compound, space group, method, result
triclinic C14H26Cl4Hg2N2O4P2S2, P-1, r2SCAN + spin-orbit coupling, valence spin splitting 0.00 meV; valence spin splitting coefficient α 0.00 eV Å; conduction spin splitting 0.00 meV; conduction spin splitting coefficient α 0.00 eV Å
orthorhombic NaWSbO6, Imma, r2SCAN + spin-orbit coupling, valence spin splitting 0.00 meV; valence spin splitting coefficient α 0.00 eV Å; conduction spin splitting 0.00 meV; conduction spin splitting coefficient α 0.00 eV Å
orthorhombic KLi2VS4 (potassium lithium vanadium sulfide), Ama2, r2SCAN + spin-orbit coupling, valence spin splitting 0.00 meV; conduction spin splitting 4 meV
rhombohedral SrMg3(CO3)4, R32, r2SCAN + spin-orbit coupling, valence spin splitting 0.00 meV; conduction spin splitting 0.00 meV
triclinic C12H20MgN2, P-1, r2SCAN + spin-orbit coupling, valence spin splitting 0.00 meV; valence spin splitting coefficient α 0.00 eV Å; conduction spin splitting 0.00 meV; conduction spin splitting coefficient α 0.00 eV Å
cubic Cs2SrHgCl6 (cesium strontium mercury chloride), Fm-3m, r2SCAN + spin-orbit coupling, valence spin splitting 0.00 meV; valence spin splitting coefficient α 0.00 eV Å; conduction spin splitting 0.00 meV; conduction spin splitting coefficient α 0.00 eV Å
rhombohedral Li2SeCl6, R-3, r2SCAN + spin-orbit coupling, valence spin splitting 0.00 meV; valence spin splitting coefficient α 0.00 eV Å; conduction spin splitting 0.00 meV; conduction spin splitting coefficient α 0.00 eV Å
monoclinic K3NaMo2O8 (potassium sodium molybdenum oxide), C2/c, r2SCAN + spin-orbit coupling, valence spin splitting 0.00 meV; valence spin splitting coefficient α 0.00 eV Å; conduction spin splitting 0.00 meV; conduction spin splitting coefficient α 0.00 eV Å
defect wurtzite C2HN3, -, r2SCAN + spin-orbit coupling, valence spin splitting 0.00 meV; conduction spin splitting 0.00 meV
triclinic BeSb2F12, P1, r2SCAN + spin-orbit coupling, valence spin splitting 10 meV; conduction spin splitting 0.00 meV
orthorhombic KMg(NH)(NH2), Pnma, r2SCAN + spin-orbit coupling, valence spin splitting 0.00 meV; valence spin splitting coefficient α 0.00 eV Å; conduction spin splitting 0.00 meV; conduction spin splitting coefficient α 0.00 eV Å
orthorhombic K2Li4BiSb (potassium lithium bismuth antimonide), Pmm2, r2SCAN + spin-orbit coupling, valence spin splitting 0.00 meV; conduction spin splitting 0.00 meV
monoclinic LaPN2, C2/c, r2SCAN + spin-orbit coupling, valence spin splitting 0.00 meV; valence spin splitting coefficient α 0.00 eV Å; conduction spin splitting 0.00 meV; conduction spin splitting coefficient α 0.00 eV Å
monoclinic SnSiSe3, P2_1/c, r2SCAN + spin-orbit coupling, valence spin splitting 0.00 meV; valence spin splitting coefficient α 0.00 eV Å; conduction spin splitting 0.00 meV; conduction spin splitting coefficient α 0.00 eV Å
orthorhombic RbSF5, Pnma, r2SCAN + spin-orbit coupling, valence spin splitting 0.00 meV; valence spin splitting coefficient α 0.00 eV Å; conduction spin splitting 0.00 meV; conduction spin splitting coefficient α 0.00 eV Å
rhombohedral Ca2PbZrO6 (calcium lead zirconium oxide), R3, r2SCAN + spin-orbit coupling, valence spin splitting 13 meV; conduction spin splitting 0.00 meV